Calculated properties

crystal; symmetry; system; functional; remark; substitutional energy [eV]
zinc telluride (ZnTe); F4̄3m; Mn_Zn defect, 1/16 substitution; HSE06; -; -0.16
Ca₂SbAt; R3̄m; S_At defect, 1/7 substitution; HSE06; doubtful: it includes the strain energy of another functional's geometry; 0.91
Pb8SSe3Te4; R-3m; Sb substituting for Se, 1 in 6; SevenNet-l3i5 (machine-learned potential); -; 1.30
La2Cu2O5; Pbam; As substituting for Cu, 1 in 8; TM; doubtful: it includes the strain energy of another functional's geometry; -0.71
Fe₂Pt₉Au; P4/mmm; Ni_Pt defect (site 3 of 4), 1/36 substitution; PBEsol; -; 0.02
SnGe2Si5; Amm2; Pb substituting for Sn, 1 in 4; r²SCAN+SOC; doubtful: it includes the strain energy of another functional's geometry; 0.68
HfFe₄Al; F4̄3m; Zr_Hf defect, 1/4 substitution; MACE-MPA-0 (machine-learned potential); -; 0.07
SrTa2O6; P4/mmm; Nb substituting for Ta, 1 in 8; r2SCAN; doubtful; 0.80
In5Al2As7; I-4m2; Pb substituting for In (site 1 of 3), 1 in 10; r2SCAN; doubtful; 1.35
YbNi2B2C; I4/mmm; P substituting for C, 1 in 5; OFR2; doubtful: it includes the strain energy of another functional's geometry; 1.10
ordered SnSe₀.₂₅Te₀.₇₅; Cmmm; Br_Se defect, 1/4 substitution; PBEsol; -; 0.11
beta-Ti₃Au; -; Ir_Au defect, 1/8 substitution; PBEsol; -; -0.73
MgCd5Te6; P-4m2; Sb substituting for Te (site 1 of 3), 1 in 12; r²SCAN+D4; -; 1.79
titanium (Ti); C2/m; Ta_Ti defect (site 1 of 2), 1/36 substitution; PBEsol; -; 0.24
Hf₂Ge; I4/mcm; La_Hf defect, 1/16 substitution; WC; doubtful: it includes the strain energy of another functional's geometry; 1.59
Ag₄CdGe₂S₇; Cc; Sn_Ge defect (site 2 of 2), 1/4 substitution; HSE06; doubtful: it includes the strain energy of another functional's geometry; -0.08